Si(100)-(2×1) in the aligned arrangement of OH and H, one of each per dimer, the OH all on the same side of the row, one impact of a neutral 25 eV Ar atom, incident along the normal, aimed at a point 0.1 Å from the highest Si atom, on a line that passes 0.97 Å from H 2.0 Å above the top and 0.73 Å from O 1.5 Å above the top, slab at 0 K, at the moment of the greatest force on the projectile
functional: RPBE on r²SCAN geometries
remark: not checked against measurements; one trajectory, not a mean
potential energy (relative to the slab at rest and the projectile far away): 7.41 eV